Calculated properties

compound, space group, method, formation energy from the elements [eV/atom], measured
BaMnO₄ (barium manganate(VI)), "I4₁/a, tetragonal", r2SCAN+U, -2.01, BaMnO4 (Pnma): formation enthalpy = -282 kcal/mol
Ba₃TeS₂, "P-3m1, trigonal", r2SCAN+rVV10, -2.31, -
KAuO, "I4/mmm, tetragonal", DFT (PBE), -0.87, -
Sr₂CaWO₆, "Fm-3m, cubic", r2SCAN meta-GGA, -2.99, -
SrCaMnP₂, "Cc, monoclinic", r2SCAN meta-GGA, -1.07, -
LiZn4P3, I-4m2, r2SCAN+rVV10, -0.32, -
TiTcO₄, "Cmmm, orthorhombic", r2SCAN+U, -2.52, -
Mn₄FeCo₂, "R-3m, rhombohedral", r2SCAN meta-GGA, 0.06, -
TiFeAl, "Cmcm, orthorhombic", DFT (PBE), -0.38, -
Ba₂NiIrO₆, "Fm-3m, cubic", r2SCAN+U, -2.00, -
chalcopyrite CuGaSe2, I-42d, r2SCAN meta-GGA, -0.57, formation enthalpy = -316.6 kJ/mol
UCoGa5, P4/mmm, DFT (PBE), -0.32, -
Li₃Sr₃W₂N₇, "R-3m, rhombohedral", r2SCAN meta-GGA, -0.80, -
Ag3Ti2F14, P-1, r2SCAN+U, -2.48, -
Co₂Si₅O₁₂, "P222, orthorhombic", r2SCAN+U, -2.68, -
Bi₂MnAlO₆, "Pc, monoclinic", r2SCAN+U+rVV10, -2.02, -
BaInS₂Cl, "C222₁, orthorhombic", r2SCAN+rVV10, -1.78, -
FePSe3, R-3, r2SCAN+rVV10, -0.26, -
MnSc₂Se₄, "Cmmm, orthorhombic", r2SCAN+rVV10, -1.58, -
PrNiTeO₆, "Pna2₁, orthorhombic", r2SCAN meta-GGA, -1.81, -
(H₂O₂)(Cl₂)₂, "P2₁, monoclinic", r2SCAN+D3, -0.34, -
Cs3NbO2(O2)2, P-42m, r2SCAN meta-GGA, -1.85, -
LiCdRe₃N₆, "R3, rhombohedral", r2SCAN meta-GGA, -0.27, -
K₂ReI₆ (dipotassium hexaiodorhenate), "Fm-3m, cubic", r2SCAN meta-GGA, -0.80, -